crystal, space group, theory, result, experiment
cupric oxide, "P42/mmc, no. 131", r2SCAN, spin polarisation of a current along its best direction 0.0 %; largest altermagnetic splitting 0.00 eV; mean altermagnetic splitting 0.000 eV; lead of the best altermagnetic order over the best other -15.4 meV per magnetic atom, -
MgMn4Te5, "C2221, no. 20", r²SCAN+rVV10, magnetic moment 0.00 μB/atom, -
Ru2Ge, Pnma, r²SCAN+rVV10, shear modulus 101 GPa; Young's modulus 269 GPa, -
DyLuS3, "R32, no. 155", r²SCAN+rVV10, density 5.93 g/cm³; energy above competing phases 30 meV/atom, -
Y2Pt3Zn, "Pmc21, no. 26", r2SCAN, formation energy -1.11 eV/atom, -
Mn2NbN3, "Cmc21, no. 36", r2SCAN, volume 12.9 Å³/atom, -
Y4Zn2Bi3, "P63/mmc, no. 194", r2SCAN, largest atomic moment 0.09 μB; magnetisation 0.04 T; size of the spin polarisation at Fermi level 14 %; lead of parallel spins over the best other order 25 meV per magnetic atom, -
sodium hydroxide, "Fddd, no. 70", PBE, formation energy -1.29 eV/atom, NaOH (Cmcm): formation enthalpy = -425.61 kJ/mol (298.15 K)